Q: What does B3LYP-D4/C-PCM with no outer waters give for [Mg(C4H3O6)(H2O)4]⁻ in aqueous solution (octahedral, singlet, ligand bound by 1 alcohol O and 1 alcohol OH, protonated at coordinated alcohol O; ligand, in any protonation state: L-tartrate)?
A: The Mg–O (ligand alcohol) bond distance is 1.986 angstrom, the bond length between Mg and the ligand's alcohol OH is 2.160 angstrom, the r_min(Mg–O_water) is 2.085 angstrom and the d_max(Mg–OH2) is 2.115 angstrom.